| Crystal | Space group | Method | Remark | Hole effective mass (harmonic mean over directions) [m0] |
|---|---|---|---|---|
| Mg₆SeTe₅ | R3, #146 | r²SCAN | - | 0.541 |
| yttrium scandium aluminum nitride YSc₂AlN₄ | R3m, #160 | TM | doubtful: the gap is so narrow that the bands may be inverted | 0.409 |
| K₃TaS₂Se₂ | Fmm2, #42 | r2SCAN+D3(BJ) | - | 1.131 |
| lead aluminum niobium oxide Pb₂AlNbO₆ | Fm-3m, #225 | r²SCAN | - | 0.454 |